DFT results

[r2SCAN with HSE06 band edges] Lu2Si2O7 (C2/m), interstitial O (remark: further charges may be stable): double donor level (2+/+) above Ev = 0.35 eV, double donor level (2+/+) below Ec = 6.19 eV, donor level (+/0) above Ev = 1.19 eV, donor level (+/0) below Ec = 5.35 eV, transition level (0/2-) above Ev = 2.60 eV, transition level (0/2-) below Ec = 3.93 eV
[r2SCAN with HSE06 band edges] tetragonal Sr₆Al₇O₁₆F (I4̄2d), Li-on-Sr substitution, site 8d at 0.64 0.25 0.12 (remark: further charges may be stable): acceptor level (0/-) above Ev = 2.12 eV, acceptor level (0/-) below Ec = 3.14 eV
[r2SCAN with HSE06 band edges] rocksalt ScN (Fm3̄m), Hf-on-Sc substitution (remark: further charges may be stable; Its formation energy is below zero at every Fermi level, so either the crystal takes up this defect in bulk, or a competing phase that would limit it isn't listed): donor level (+/0) above Ev = 0.92 eV, donor level (+/0) below Ec = 0.00 eV
[HSE06] α-Al₂O₃ (R3̄c), C–Ge defect pair (C_Al–Ge_Al): double donor level (2+/+) above Ev = 4.41 eV, double donor level (2+/+) below Ec = 3.70 eV, donor level (+/0) above Ev = 4.74 eV, donor level (+/0) below Ec = 3.36 eV
[r2SCAN with HSE06 band edges] B-type Sc2O3 (C2/m), Mg on Sc's site, site 4i at 0.47 0 0.18: acceptor level (0/-) above Ev = 0.81 eV, acceptor level (0/-) below Ec = 4.42 eV
[DD-RSH-CAM] paracelsian-type SrGa₂Si₂O₈, O vacancy, site 4e at 0.01 0.07 0.31 (remark: further charges may be stable): transition level (2+/0) above Ev = 4.63 eV, transition level (2+/0) below Ec = 3.97 eV
[r2SCAN with HSE06 band edges] tetragonal K₂UO₄ (I4/mmm), Ba-on-K substitution: donor level (+/0) above Ev = 2.84 eV, donor level (+/0) below Ec = 1.08 eV
[r2SCAN+rVV10 with HSE06 band edges] rhombohedral LaMg₃Bi₃ (R3̄), La vacancy: acceptor level (0/-) above Ev = 0.01 eV, acceptor level (0/-) below Ec = 1.03 eV, double acceptor level (-/2-) above Ev = 0.05 eV, double acceptor level (-/2-) below Ec = 1.00 eV, triple acceptor level (2-/3-) above Ev = 0.11 eV, triple acceptor level (2-/3-) below Ec = 0.93 eV
[r2SCAN with HSE06 band edges] Sc4SeS5 (C2/m), interstitial H: donor level (+/0) above Ev = 0.97 eV, donor level (+/0) below Ec = 0.02 eV
[HSE06] tetragonal MgP₂ (P4₃2₁2), P vacancy, site 8b at 0.02 0.02 0.63: donor level (+/0) above Ev = 1.22 eV, donor level (+/0) below Ec = 0.94 eV, acceptor level (0/-) above Ev = 1.23 eV, acceptor level (0/-) below Ec = 0.93 eV
[DD-RSH-CAM] monoclinic InNbO₄ (C2/m), interstitial H atom: donor level (+/0) above Ev = 4.73 eV, donor level (+/0) below Ec = 1.77 eV
[HSE06] chalcopyrite Ga₂AsP (I4̄2d), As vacancy (remark: further charges may be stable): transition level (3+/+) above Ev = 0.14 eV, transition level (3+/+) below Ec = 1.91 eV, transition level (+/-) above Ev = 1.05 eV, transition level (+/-) below Ec = 1.00 eV, double acceptor level (-/2-) above Ev = 1.83 eV, double acceptor level (-/2-) below Ec = 0.22 eV
[DD-RSH-CAM] trigonal CaAs₂O₆ (P3̄1m), Cl-on-O substitution (remark: further charges may be stable): transition level (+/-) above Ev = 6.08 eV, transition level (+/-) below Ec = 1.59 eV
[r2SCAN with HSE06 band edges] sillimanite (Al₂SiO₅), native O interstitial: double acceptor level (-/2-) above Ev = 3.51 eV, double acceptor level (-/2-) below Ec = 3.56 eV
[r2SCAN with HSE06 band edges] rhombohedral Y₆SeO₁₂ (R3̄), native O interstitial: donor level (+/0) above Ev = 0.96 eV, donor level (+/0) below Ec = 2.96 eV, transition level (0/2-) above Ev = 2.15 eV, transition level (0/2-) below Ec = 1.76 eV
[r2SCAN with HSE06 band edges] L-Mg₂NF, F on the N site (remark: further charges may be stable): transition level (2+/0) above Ev = 2.94 eV, transition level (2+/0) below Ec = 0.67 eV